{"compound": "α-cristobalite SiO₂(101) at a single-silanol coverage of 4.9 groups/nm²", "system": "etch step (*O)3SiF + Cl2(g) → (*O)2SiClF + *OCl (Cl2 breaking the Si-O back bond), periodic slab with a lateral area of 1.63 nm²", "method": "HSE06-D3(BJ)//r2SCAN+rVV10", "calculated pre-reaction bandgap of the thin slab with surface states [eV]": 7.76, "energy of the highest occupied state of the initial slab, referenced to vacuum [eV]": -9.13, "E_LUMO − E_vac of the slab before reaction [eV]": -1.37, "calculated gap between the highest occupied and lowest unoccupied levels of the thin slab at the TS, including surface states [eV]": 1.91, "calculated electronic band gap of the product-adsorbed thin slab, with surface states included [eV]": 5.44}
{"compound": "hydrogen-terminated germanium (111) with one Ge-H bond per top-layer atom", "system": "etch step (*Ge)GeH3 + H2O(g) → *GeH + GeH3(OH)(g) (H2O breaking the last Ge-Ge back bond), periodic slab with a lateral area of 1.25 nm²", "method": "HSE06-D3(BJ)//r2SCAN+rVV10", "remark": "its k-points omit Γ, so the gap may be too wide", "calculated pre-reaction bandgap of the thin slab with surface states [eV]": 1.82, "energy of the highest occupied state of the initial slab, referenced to vacuum [eV]": -4.85, "E_LUMO − E_vac of the slab before reaction [eV]": -3.04, "calculated gap between the highest occupied and lowest unoccupied levels of the thin slab at the TS, including surface states [eV]": 1.77, "calculated E_LUMO − E_HOMO of the reacted thin slab (surface states counted, any gas product removed) [eV]": 1.82, "vacuum-aligned highest occupied level of the product slab, free of gaseous products [eV]": -4.87}
{"compound": "Si(100)-(2×1), with one H on each dimer atom", "system": "reaction Si-H* + BMe3 → Si-BMe2* + CH4 (ligand exchange on a hydrogen-ended surface), 1.18 nm² cell", "method": "HSE06-D3(BJ)//r2SCAN+rVV10", "remark": "its k-points omit Γ, so the gap may be too wide", "calculated pre-reaction bandgap of the thin slab with surface states included [eV]": 2.12, "energy of the slab's highest occupied state with respect to vacuum prior to reaction [eV]": -5.50, "vacuum-referenced LUMO level of the slab prior to the reaction [eV]": -3.38, "calculated gap between the highest occupied and lowest unoccupied levels of the thin slab at the transition state (surface states included) [eV]": 2.12, "calculated electronic gap of the thin slab model with its surface states following the reaction and release of any volatile product [eV]": 2.12, "vacuum-aligned highest occupied eigenvalue of the slab in the final state without any gas-phase product [eV]": -5.25}